First-principles data

- amorphous indium gallium zinc oxide with an atomic ratio of In:Ga:Zn = 2:1:1, Zn atom (bonded to 5 O at 1.97 to 2.19 Å), defect-free, quenched sample 7: HSE06 on r2SCAN geometries (remark: such values missed their lab check; a learned potential made the glass) quadrupole coupling C_Q of ⁶⁷Zn 21.7 MHz
- amorphous In-Ga-Zn oxide (In:Ga:Zn = 3:1:2), Zn atom (bonded to 4 O; 3.41 Å from the defect) at an O vacancy holding one H (charge +1; as H on metal; the missing O was bonded to 1 In and 3 Zn; nearest metals Zn at 2.0 Å, In at 2.1 Å, Zn at 2.4 Å, Zn at 2.5 Å and Zn at 3.4 Å): HSE06 on r2SCAN geometries (remark: such values missed their lab check; a learned potential made the glass) quadrupole coupling C_Q of ⁶⁷Zn 26.7 MHz
- amorphous InGaZnO4, Zn atom (bonded to 4 O; 2.91 Å from the defect) at interstitial H (charge -1; as H on metal; nearest metals Ga at 1.6 Å, Ga at 2.6 Å, In at 2.7 Å, Zn at 2.9 Å and Ga at 3.0 Å): HSE06 on r2SCAN geometries (remark: such values missed their lab check; a learned potential made the glass; usually not the lowest form at this charge) quadrupole coupling C_Q of ⁶⁷Zn -22.7 MHz
- amorphous indium gallium zinc oxide with an atomic ratio of In:Ga:Zn = 1:1:4, Zn atom (bonded to 4 O; 3.83 Å from the defect) at an O vacancy holding one H (charge +1; as H on metal; the missing O was bonded to 1 Ga and 2 Zn; nearest metals Ga at 1.7 Å, Zn at 1.9 Å, Zn at 2.9 Å, Ga at 3.4 Å and Zn at 3.4 Å): LAK on r2SCAN geometries (remark: such values missed their lab check; a learned potential made the glass) quadrupole coupling C_Q of ⁶⁷Zn 18.8 MHz
- amorphous indium gallium zinc oxide with an atomic ratio of In:Ga:Zn = 2:1:2, Zn atom (bonded to 4 O; 3.31 Å from the defect) at an O vacancy holding two H (charge 0; as two H on metals; the missing O was bonded to 3 In and 1 Ga; nearest metals Ga at 1.9 Å, In at 2.3 Å, In at 2.6 Å, In at 2.6 Å and Ga at 3.3 Å): r2SCAN meta-GGA (remark: such values missed their lab check; a learned potential made the glass; the sign means little, as η is near 1) quadrupole coupling C_Q of ⁶⁷Zn -18.0 MHz, field-gradient asymmetry η 0.90
- amorphous indium gallium zinc oxide with an atomic ratio of In:Ga:Zn = 1:1:2, Zn atom (bonded to 4 O; 3.44 Å from the defect) at interstitial H (charge -1; as H on metal; nearest metals Zn at 1.7 Å, In at 1.9 Å, Zn at 3.2 Å, Ga at 3.3 Å and Ga at 3.3 Å): r2SCAN meta-GGA (remark: such values missed their lab check; a learned potential made the glass; usually not the lowest form at this charge) quadrupole coupling C_Q of ⁶⁷Zn 43.7 MHz, field-gradient asymmetry η 0.28
- amorphous Ga-Zn mixed oxide with a molar Ga-to-Zn ratio of 1:5, Zn atom (bonded to 4 O; to 5 O without the defect; 2.72 Å from the defect) at an O vacancy (charge +2; the missing O was bonded to 4 Zn; nearest metals Zn at 1.9 Å, Zn at 2.4 Å, Zn at 2.7 Å, Zn at 2.8 Å and Ga at 3.1 Å): r2SCAN meta-GGA (remark: such values missed their lab check; a learned potential made the glass; includes a lasting rearrangement of the glass) quadrupole coupling C_Q of ⁶⁷Zn 19.8 MHz, field-gradient asymmetry η 0.40
- amorphous indium gallium zinc oxide with an atomic ratio of In:Ga:Zn = 5:1:6, Zn atom (neighbours O at 1.88, 1.94 and 2.11 Å; H at 1.62 Å; nearest metal Zn at 2.72 Å; 1.62 Å from the defect) at interstitial H (charge -1; as H on metal; nearest metals Zn at 1.6 Å, In at 2.0 Å, Zn at 3.0 Å, Ga at 3.1 Å and Zn at 3.2 Å): r2SCAN meta-GGA (remark: such values missed their lab check; a learned potential made the glass; usually not the lowest form at this charge) quadrupole coupling C_Q of ⁶⁷Zn 29.3 MHz, field-gradient asymmetry η 0.54
- amorphous In-Zn mixed oxide with a molar In-to-Zn ratio of 1:3, Zn atom (bonded to 4 O at 1.92 to 2.03 Å) (the lower in coupling of 2 such), defect-free, quenched sample 3: HSE06 on r2SCAN geometries (remark: such values missed their lab check; a learned potential made the glass) quadrupole coupling C_Q of ⁶⁷Zn 21.5 MHz
- amorphous indium gallium zinc oxide with an atomic ratio of In:Ga:Zn = 4:2:3, Zn atom (bonded to 5 O; 3.66 Å from the defect) at interstitial H (charge +1; as a hydroxyl; nearest metals Zn at 2.3 Å, In at 2.4 Å, Ga at 2.5 Å, Zn at 2.7 Å and In at 3.0 Å): LAK on r2SCAN geometries (remark: such values missed their lab check; a learned potential made the glass; includes a lasting rearrangement of the glass; the sign means little, as η is near 1) quadrupole coupling C_Q of ⁶⁷Zn -6.9 MHz
- amorphous indium gallium zinc oxide with an atomic ratio of In:Ga:Zn = 1:3:6, Zn atom (bonded to 4 O; 3.11 Å from the defect) at interstitial H (charge +1; as a hydroxyl; nearest metals Zn at 2.5 Å, Zn at 2.5 Å, Zn at 2.5 Å, In at 2.6 Å and Zn at 3.1 Å): HSE06 on r2SCAN geometries (remark: such values missed their lab check; a learned potential made the glass) quadrupole coupling C_Q of ⁶⁷Zn 23.1 MHz
- amorphous In-Ga-Zn oxide (In:Ga:Zn = 2:2:1), Zn atom (bonded to 4 O at 1.91 to 2.12 Å), defect-free, quenched sample 3: HSE06 on r2SCAN geometries (remark: such values missed their lab check; a learned potential made the glass) quadrupole coupling C_Q of ⁶⁷Zn 21.5 MHz
- amorphous indium gallium zinc oxide with an atomic ratio of In:Ga:Zn = 1:4:1, Zn atom (bonded to 4 O; 3.99 Å from the defect) at interstitial H (charge -1; as a hydroxyl; nearest metals Ga at 2.4 Å, Zn at 2.6 Å, In at 2.8 Å, In at 2.9 Å and Ga at 3.2 Å): HSE06 on r2SCAN geometries (remark: such values missed their lab check; a learned potential made the glass; metals trap two of the electrons, and in HSE06 such forms are almost never as stable as charge +1) quadrupole coupling C_Q of ⁶⁷Zn 33.8 MHz
- amorphous In-Zn mixed oxide with a molar In-to-Zn ratio of 2:1, Zn atom (bonded to 4 O; 3.35 Å from the defect) at an O vacancy holding one H (charge +1; as H on metal; the missing O was bonded to 3 In and 1 Zn; nearest metals Zn at 2.2 Å, In at 2.2 Å, In at 2.3 Å, In at 2.3 Å and Zn at 3.4 Å): r2SCAN meta-GGA (remark: such values missed their lab check; a learned potential made the glass) quadrupole coupling C_Q of ⁶⁷Zn 27.0 MHz, field-gradient asymmetry η 0.39
- amorphous In-Zn mixed oxide with a molar In-to-Zn ratio of 1:2, Zn atom (bonded to 5 O at 2.02 to 2.18 Å), defect-free, quenched sample 1: r2SCAN meta-GGA (remark: such values missed their lab check; a learned potential made the glass) quadrupole coupling C_Q of ⁶⁷Zn 15.6 MHz, field-gradient asymmetry η 0.24
- amorphous indium gallium zinc oxide with an atomic ratio of In:Ga:Zn = 5:1:3, Zn atom (bonded to 4 O; 3.88 Å from the defect) at interstitial H (charge +1; as a hydroxyl; nearest metals Zn at 2.2 Å, Ga at 2.5 Å, In at 2.7 Å, In at 2.7 Å and In at 2.7 Å): LAK on r2SCAN geometries (remark: such values missed their lab check; a learned potential made the glass; the structure isn't a minimum in HSE06) quadrupole coupling C_Q of ⁶⁷Zn 18.6 MHz